Simulation summary

Within r²SCAN, Ba4PdAu2 in C2/m is found to have an electrons per atom (filled shells, Ba 5p) of 6.0, a band centre from the Fermi level (filled shells, Ba 5p) of -14.31 eV, an electrons per atom (filled shells, Pd 4d) of 9.7, a band centre from the Fermi level (filled shells, Pd 4d) of -2.66 eV, an electrons per atom (filled shells, Au 5d) of 9.9 and a band centre from the Fermi level (filled shells, Au 5d) of -4.74 eV.
Ga₃CoZr₂ in Cm was studied in r²SCAN, where its electrons per atom (filled shells, Ga 4p) equals 2.4 and its band centre from the Fermi level (filled shells, Ga 4p) equals -3.17 eV.
Pd₃MgAg₄O₈ in C2/m was studied in r²SCAN, where its electrons per atom (filled shells, Ag 4d) equals 9.7, its band centre from the Fermi level (filled shells, Ag 4d) equals -4.40 eV, its electrons per atom (filled shells, Pd 4d) equals 8.1, its band centre from the Fermi level (filled shells, Pd 4d) equals -4.46 eV, its electrons per atom (filled shells, O 2p) equals 5.0 and its band centre from the Fermi level (filled shells, O 2p) equals -4.97 eV.
Within r²SCAN, BiRh₃La in Imma is found to have an electrons per atom (filled shells, Bi 6s) of 1.6, a band centre from the Fermi level (filled shells, Bi 6s) of -11.87 eV, an electrons per atom (filled shells, Bi 6p) of 3.2 and a band centre from the Fermi level (filled shells, Bi 6p) of -3.85 eV.
Within r²SCAN, Ga₄Ta₃Zr₂ in P2₁/c is found to have an electrons per atom (filled shells, Ga 4p) of 2.4 and a band centre from the Fermi level (filled shells, Ga 4p) of -2.62 eV.
Within r²SCAN, Cu₂Ni₆Co in P6̄m2 is found to have an electrons per atom (filled shells, Co 3d) of 7.7, a band centre from the Fermi level (filled shells, Co 3d) of -3.11 eV, an electrons per atom (filled shells, Ni 3d) of 8.8, a band centre from the Fermi level (filled shells, Ni 3d) of -2.14 eV, an electrons per atom (filled shells, Cu 3d) of 9.8 and a band centre from the Fermi level (filled shells, Cu 3d) of -3.03 eV.
GaNi₂Co₂ in R3̄m was studied in r²SCAN, where its electrons per atom (filled shells, Co 3d) equals 7.7, its band centre from the Fermi level (filled shells, Co 3d) equals -3.04 eV, its electrons per atom (filled shells, Ni 3d) equals 8.9, its band centre from the Fermi level (filled shells, Ni 3d) equals -1.98 eV, its electrons per atom (filled shells, Ga 4s) equals 1.3 and its band centre from the Fermi level (filled shells, Ga 4s) equals -7.87 eV.
Ni₄La₂AsP₃ in P4̄m2 was studied in r²SCAN, where its electrons per atom (filled shells, La 5d) equals 2.4, its electrons per atom (filled shells, La 4f) equals 0.2, its band centre from the Fermi level (filled shells, La 4f) equals -2.15 eV, its electrons per atom (filled shells, Ni 3d) equals 8.9, its band centre from the Fermi level (filled shells, Ni 3d) equals -2.21 eV and its electrons per atom (filled shells, As 4s) equals 1.5.